With PBEsol, we obtain for monoclinic Mo5Ru3Ni2 in #8 (external pressure of 5 GPa) a V/N of 14 Å³/atom.
With HSE06, we obtain for tetragonal tungstic oxide in #113 ((110) plane strained biaxially by +1.5%, remaining dimensions unchanged) a calculated electronic band gap of 2.5 eV. Experimentally, unstrained WO3 (phase not stated) has a band gap of 2.6 eV (direct).
Calculations on trigonal sodium chromium disulfide in #164 (fixed NaRhS2 cell) with PBEsol yield a calculated electronic band gap of 1.0 eV.
With r2SCAN+D3(BJ), we obtain for CuSnSb in I4mm a V/N of 22 Å³/atom.
With GFN1-xTB (tight binding), we obtain for orthorhombic BAl6P2As5 in #44 (under biaxial strain of -0.5% in the (001) plane) a V/N of 20 Å³/atom.
With MACE-MPA-0 (machine-learned potential), we obtain for hexagonal ZrCo6Si6 in #191 a V/N of 12 Å³/atom.
Calculations on rhombohedral HfTaV2O6 in #146 with MACE-MPA-0 (machine-learned potential) (remark: not the ground state) yield a lowest zone-center optical phonon frequency (negative if imaginary) of 124.9 cm^-1.
With r2SCAN, we obtain for trigonal Sr3Al3Si2SbO14 in #150 (under biaxial strain of +1.5% in the (0001) plane) a calculated electronic band gap of 4.7 eV.